DFT results

r2SCAN predicts that YPt3Si (I4mm) has an interband contribution to ε2 at 0.5 eV of 42, an interband contribution to ε2 at 0.75 eV of 35, an interband contribution to ε2 at 1 eV of 36, an interband contribution to ε2 at 1.25 eV of 32, an interband contribution to ε2 at 1.5 eV of 26 and an interband contribution to ε2 at 2 eV of 19.

r2SCAN gives Pd₂Ag₂AuIn₂ (C2/m) an interband contribution to ε2 at 3 eV of 9.3 and an interband contribution to ε2 at 5 eV of 4.6.

r2SCAN predicts that LaPt₂Al₂ (P4/nmm) has an interband contribution to ε2 at 0.5 eV of 71, an interband contribution to ε2 at 0.75 eV of 49, an interband contribution to ε2 at 1 eV of 32, an interband contribution to ε2 at 1.25 eV of 20, an interband contribution to ε2 at 1.5 eV of 17 and an interband contribution to ε2 at 2 eV of 11.

r2SCAN predicts that ThZn2 (P6/mmm) has an interband contribution to ε2 at 0.5 eV of 36, an interband contribution to ε2 at 0.75 eV of 32, an interband contribution to ε2 at 1 eV of 32, an interband contribution to ε2 at 1.25 eV of 28, an interband contribution to ε2 at 1.5 eV of 36 and an interband contribution to ε2 at 2 eV of 30.